We ran DFT-LDA on Nb3TaP4 in C2 and found that its average volume per atom is 15.3 A^3/atom. When a (0 1 0) slab of AlGaInSb3 in Imm2 (6.7 Å film) is calculated with GGA-PBEsol, the surface energy is 0.55 J/m². We ran PBE+SOC on MoSiC2 in P3m1 and found that its average DOS within approximately ±0.4 eV of the Fermi level is 0.412 states/eV per atom. When VTiSi4 in F222 is calculated with WC, the average DOS within approximately ±0.4 eV of the Fermi level is 0.352 states/eV per atom.